Computed values

Formula  Space group  Case  Method  Remark  ²⁷Al isotropic hyperfine coupling constant [MHz]  ²⁷Al anisotropic hyperfine constant b (A∥ = a + 2b) [MHz]
alpha-Al2O3  R-3c  Zn on Al's site next to a vacancy of O, charge +2, spin 1/2, about C1 symmetry, nucleus: Al with 6 O at 1.84 to 2.00 Å, 1.87 Å from the atom with the most spin  PBEsol on HSE06 geometries  the isotropic part lacks core polarization  -8.18  -0.42
AlN  -  hafnium-on-aluminum substitution (Hf_Al), charge 0, spin 1/2, about Cs symmetry, nucleus: Al with 4 N at 1.87 to 1.89 Å, 3.26 Å from the atom with the most spin  r²SCAN on HSE06 geometries  the isotropic part lacks core polarization  36.1  1.65